Simulation summary

Task: estimate the transition-state theory with Eckart tunneling on PW6B95-D3(BJ)//ωB97X-D3(BJ) result for the gas-phase abstraction Cu(P(CH3)3)Cp + OH → Cu(P(CH2)(CH3)2)Cp + H2O (remark: not checked against measurements; in ωB97M-V at 300 °C it's limited by collisions, so only an upper bound; overstated, as the saddle lies below the reactants).
Answer: base-10 logarithm of the limiting high-pressure rate constant k<sub>∞</sub> in cm³ molecule⁻¹ s⁻¹ at 100 °C -9.3, base-10 logarithm of the limiting high-pressure rate constant k<sub>∞</sub> in cm³ molecule⁻¹ s⁻¹ at 200 °C -9.2, base-10 logarithm of the limiting high-pressure rate constant k<sub>∞</sub> in cm³ molecule⁻¹ s⁻¹ at 300 °C -9.2 and base-10 logarithm of the limiting high-pressure rate constant k<sub>∞</sub> in cm³ molecule⁻¹ s⁻¹ at 400 °C -9.2

Q: What does r2SCAN molecular dynamics give for a PKA on the N sublattice of BN [F-43m, No. 216] (PKA bonded to 4 B, 184-atom supercell, T = 0 K, recoil about 3° off [-1-1-1] and 3° from the direction to a bonded neighbor, impact parameter 0.1 Å with the B atom 1.6 Å ahead)?
A: The max. PKA displacement (E<sub>PKA</sub> = 32.6 eV) is 0.82 Å, the max. PKA displacement (E<sub>PKA</sub> = 35.7 eV) is 0.84 Å, the max. PKA displacement (E<sub>PKA</sub> = 42.8 eV) is 0.89 Å, the max. PKA displacement (E<sub>PKA</sub> = 51.4 eV) is 0.94 Å, the max. PKA displacement (E<sub>PKA</sub> = 61.6 eV) is 0.98 Å and the max. PKA displacement (E<sub>PKA</sub> = 74 eV) is 1.03 Å.

Task: estimate the RPBE//rev-vdW-DF2 result for HCN adsorbed on the mixed aluminum/cobalt-terminated (110) face of CoAl already covered with 3.3 AlCl species per square nanometer (in-plane cell area 0.91 nm²) (remark: the same calculation in rev-vdW-DF2 missed its lab check on clean surfaces).
Answer: adsorption energy (negative values indicate binding) -1.69 eV and change in adsorbate binding energy from the clean surface (positive = weakened, negative = strengthened) -0.22 eV

Task: estimate the r2SCAN+rVV10 result for the etch step (*Ge)(*GeH)2GeBr + HBr(g) → (*Ge)(*GeH)GeBr2 + *GeH2 (HBr breaking the Ge-Ge chain bond) on Ge(110) with a single hydrogen atom chemisorbed on each first-layer germanium atom (simulation cell of 1.36 nm²) (remark: its k-points omit Γ, so the gap may be too wide).
Answer: theoretical thin-slab energy gap before the reaction step, taking surface states into account 2.11 eV and theoretical thin-slab band gap including surface states after the reaction step and removal of any gaseous product 1.45 eV

Q: What does r2SCAN meta-GGA give for Ti substituting for Ni at the (111) twin boundary in MnP-type NiSi (substituting for Ni 1.3 Å from the boundary plane, one solute atom per 1.14 nm²) (remark: not checked against measurements)?
A: The bulk-to-segregation-site energy difference for the solute, substitutional in bulk NiSi as reference (negative = exothermic segregation) is -0.84 eV.

Task: estimate the HSE06 ΔSCF result for an O atom (bonded to 4 Al at 1.79 to 2.08 Å; 2.5 Å from the defect's centre; 2.9 Å into the amorphous Al2O3 from the interface) at an O vacancy (charge +2; 3.5 Å into the amorphous Al2O3 from the interface) in a stack of Ge(001)–Al<sub>2</sub>O<sub>3</sub> interface (remark: atoms' shifts narrowly missed their lab check; one small model of the interface; includes a wider rearrangement of the stack).
Answer: XPS binding-energy shift of O 1s from the same atom's defect-free value 2.43 eV

Q: What does optB88-vdW//rev-vdW-DF2 give for Rh(CH<sub>2</sub>CHCH<sub>2</sub>)(CO)<sub>2</sub>_ads → Rh(CO)<sub>2</sub>_ads + CH<sub>2</sub>CHCH<sub>2</sub>_ads on the Rh(111) slab (areal density of preadsorbed CH<sub>2</sub>CHCH<sub>2</sub> = 2.0 nm⁻²) (in-plane cell area 1.01 nm²) (remark: the same calculation in rev-vdW-DF2 missed its lab check on clean surfaces' barriers; the layer rearranges into a higher form than its reference, and a lower one may exist; DFT didn't follow the whole path)?
A: The forward activation barrier from the adsorbed reactant is 1.13 eV, the E<sub>TS</sub> relative to the gas-phase reactant is -2.11 eV and the transition-state destabilization relative to the clean surface, both energies referenced to the gas (positive = less stable) is 0.53 eV.

Q: What does RPBE//rev-vdW-DF2 give for Co(acac)2 adsorbed on Si-terminated CoSi2(111) precovered with 6.1 Co per nm² (1.49 nm² cell, acac: acetylacetonate) (remark: the same calculation in rev-vdW-DF2 missed its lab check on clean surfaces)?
A: The adsorption energy (negative values indicate binding) is -0.34 eV and the change in adsorbate binding energy from the clean surface (positive = weakened, negative = strengthened) is -1.02 eV.

Q: What does rev-vdW-DF2 give for an ordered monolayer of the thiol C8H18S (R-SH → RS* + ½ H2, R = octyl) on uncoated TiC(100) substrate (remark: this kind of calculation missed its lab check)?
A: The grafting density σ with minimum energy per molecule (σ = 3.57, 4.29 or 5.36) is 3.57 molecules/nm².

Q: What does r2SCAN meta-GGA give for an O atom (bonded to 1 In, 1 Ga and 1 Zn; 2.95 Å from the defect) at an O vacancy holding one H (charge -1; as H on metal; the missing O was bonded to 1 In, 2 Ga and 1 Zn; nearest metals Zn at 1.9 Å, Ga at 1.9 Å, In at 2.5 Å, Ga at 2.9 Å and Ga at 3.1 Å) in amorphous InGaZnO<sub>4</sub> (remark: such values missed their lab check; a learned potential made the glass; it may ionize in a larger cell; metals trap two of the electrons, and in HSE06 such forms are almost never as stable as charge +1; includes a lasting rearrangement of the glass)?
A: The oxygen-17 quadrupolar coupling C_Q is 5.24 MHz and the EFG tensor asymmetry is 0.33.

Q: What does DD-r2SCAN give for the Ga<sub>Al</sub>–V<sub>Al</sub> pair in w-AlN (total magnetic moment 2 μB for q = -1 and 1 μB for q = -2) (remark: such values missed their lab check)?
A: The structural relaxation energy of the q = -1 state from the atomic positions of the q = -2 state is 0.79 eV, the S<sub>HR</sub> in charge state -1, from the geometry of charge state -2 is 12, the ħΩ (charge -1, -1/-2 configuration coordinate) is 57 meV, the structural relaxation energy of the q = -2 state from the atomic positions of the q = -1 state is 0.84 eV, the S<sub>HR</sub> in charge state -2, from the geometry of charge state -1 is 12 and the ħΩ (charge -2, -1/-2 configuration coordinate) is 61 meV.

Task: estimate the r2SCAN+rVV10 result for a gain peak (mostly the rock of CH3 bonded to N) in the infrared difference spectrum (after less before, reacting groups only, field normal to the surface, 20 cm-1 line width) of the step Hf-O-H* + Zr(NMe2)4 → Hf-O-Zr(NMe2)3* + HNMe2 (earlier: HfCl4 binds at O-H and loses Cl as HCl, then H2O replaces the grafted group's Cl with OH, releasing HCl (three times)) on α-cristobalite SiO2(101) with 4.9 single silanols per nm² (1.6 nm² cell) (remark: such values missed their lab check in r2SCAN+rVV10; the product may have lower forms).
Answer: wave number (harmonic) 1275 1/cm

Task: estimate the PBE0-D3(BJ)//ωB97X-D3(BJ) result for the gas-phase ligand-exchange reaction TaI<sub>5</sub> + BCl<sub>3</sub> → TaClI<sub>4</sub> + BCl<sub>2</sub>I (remark: not checked against measurements).
Answer: enthalpy of the singlet transition state for step 1 of 2 relative to the separated reactants at 298 K -0.8 kJ/mol

Q: What does DFT (PBEsol) give for O diffusion along the Σ5 (310)[001] symmetric tilt grain boundary in bcc W (remark: the same calculation in r2SCAN missed its lab check)?
A: The solute segregation energy from the preferred site in bulk tungsten (negative for binding) is -2.66 eV.

Task: estimate the r2SCAN meta-GGA result for an In atom (bonded to 6 O; 3.50 Å from the defect) at an O vacancy holding two H (charge +2; as one H on metal and a hydroxyl; the missing O was bonded to 1 In and 2 Zn; nearest metals Zn at 1.7 Å, In at 2.1 Å, Zn at 2.5 Å, In at 3.4 Å and In at 3.5 Å) in amorphous In-Zn-O with In:Zn = 2:1 (remark: not checked against measurements; a learned potential made the glass; without the cell's charged background, about 0.2 eV higher per unit of positive charge; with the core hole its sign may differ).
Answer: In 1s XPS binding energy shift (initial-state approximation) referenced to the mean of all In sites in the defect-free film 0.34 eV and initial-state contribution to the In 1s binding energy shift, referenced to the same atom with no defect present 0.20 eV

Task: estimate the RPBE on r2SCAN geometries result for Ni<sub>Ti</sub> in Ti<sub>2</sub>AlC [P6<sub>3</sub>/mmc, No. 194] (remark: not checked against measurements).
Answer: dissolution energy of Ni with elemental bulk Ni and Ti as reference states 2.39 eV